First-principles data

Y<sub>3</sub>AuZn<sub>2</sub>Ga<sub>3</sub> [P-62m]
functional: GGA-PBEsol
DOS near E<sub>F</sub> (about ±0.4 eV): 0.458 states/eV per atom

NbRu<sub>2</sub>Al [Fm-3m], Ag<sub>Al</sub>, with 25% silver
functional: r²SCAN
DOS near E<sub>F</sub> (about ±0.4 eV): 0.516 states/eV per atom